Computed values

According to CHGNet 0.3.0 (machine-learned potential), spinel Cr₂HgS₄ has an average volume per atom of 19.7 A^3/atom.
At the GFN1-xTB (tight binding) level, AlB₅N₆ in R32, No. 155 (under uniaxial strain of +0.8% in the [112̄0] direction) shows an average volume per atom of 10.3 A^3/atom.
According to PET-OMAD-S (machine-learned potential), AsInN₂ in P4̄m2, No. 115 has an average volume per atom of 14.5 A^3/atom.
According to DFT (PBEsol), HfNbSi₄ in Amm2, No. 38 has an average volume per atom of 15.4 A^3/atom.
According to PET-OMat-S (machine-learned potential), SiSn in Imm2 (-2% uniaxial strain along [100]) has an average volume per atom of 27.6 A^3/atom.
At the DFT (PBE) level, N₆Nb₂Ta₃V in Pm, No. 6 ((100) in-plane biaxial strain of -1%) shows an average volume per atom of 10.5 A^3/atom.
At the DFT (PBE) level, InN₄SbSr₂ in C2/m, No. 12 shows an average volume per atom of 14.9 A^3/atom.
According to DFT (PBEsol), SnSi3C2Ge2 in Amm2 (at 3 GPa) has an average volume per atom of 15.9 A^3/atom.